Computed values

At the SevenNet-0 (machine-learned potential) level, Y12InSn3 in P4/mmm shows a lowest optical phonon at the zone centre (negative if imaginary) of 26.71 cm⁻¹. At the rev-vdW-DF2 level, GeGaBiSe in P3m1 shows a lowest optical phonon at the zone centre (negative if imaginary) of 43.77 cm⁻¹.